[PBEsol] Hf2GeSiO8 (space group I-4), +1.2% biaxial strain in the (110) plane (remark: doubtful): directionally averaged hole effective mass (harmonic mean) = 1.429 m_0
[PBEsol] La2ScAlO6 (lanthanum scandium aluminum oxide) (space group No. 123): directionally averaged hole effective mass (harmonic mean) = 0.743 m_0
[LAK] BBi2O6Sc (space group No. 146): directionally averaged hole effective mass (harmonic mean) = 1.422 m_0
[PBEsol] AlZr2NbO8 (aluminum zirconium niobium oxide) (space group No. 82), [001] axis strained uniaxially by -3% (remark: doubtful): directionally averaged hole effective mass (harmonic mean) = 1.256 m_0
[PBEsol] Ba3Sn2TiO9 (barium tin titanium oxide) (space group No. 123): directionally averaged hole effective mass (harmonic mean) = 1.387 m_0
[r2SCAN+D3(BJ)] VOCl3 (space group P42/mnm), at 1.5 GPa (remark: doubtful): directionally averaged hole effective mass (harmonic mean) = 1.240 m_0
[vdW-DF2] WMo2S6 (space group Cm), +1.5% biaxial strain in the (001) plane: directionally averaged hole effective mass (harmonic mean) = 0.737 m_0
[PBEsol] BaCaSn2O6 (space group P4/mmm), on the lattice of BaPbSn2O6 (remark: doubtful: the gap is so narrow that the bands may be inverted): directionally averaged hole effective mass (harmonic mean) = 1.849 m_0
[LDA] lithium metagallate (space group No. 92), using the LiAlO2 cell parameters: directionally averaged hole effective mass (harmonic mean) = 1.531 m_0
[PBEsol+D3(BJ)] β-silicon(IV) bromide: directionally averaged hole effective mass (harmonic mean) = 2.631 m_0
[PW91] Sc2InN3 (scandium indium nitride) (space group No. 164): directionally averaged hole effective mass (harmonic mean) = 0.408 m_0
[PBE] Ba3P2SZn (space group No. 123): directionally averaged hole effective mass (harmonic mean) = 0.362 m_0, c11 = 63.53 GPa, c12 = 26.64 GPa, c13 = 11.11 GPa, c33 = 86.80 GPa
[r2SCAN+rVV10] KBiSn2O6 (potassium bismuth tin oxide) (space group No. 38), [010] axis strained uniaxially by +2%: directionally averaged hole effective mass (harmonic mean) = 1.652 m_0
[PBEsol] Hg3Mg3SeTe5 (space group No. 156) (remark: doubtful: the gap is so narrow that the bands may be inverted): directionally averaged hole effective mass (harmonic mean) = 0.115 m_0
[PBE] ordered Mg0.25Cd0.75S (space group No. 38): directionally averaged hole effective mass (harmonic mean) = 0.420 m_0
[PBE] Ge3Si2Sn (space group No. 9), under biaxial strain of -0.75% in the (001) plane: directionally averaged hole effective mass (harmonic mean) = 0.080 m_0, elastic strain energy = 1.466 meV per atom, avg. in-plane stress (+ = tension) = -1.205 GPa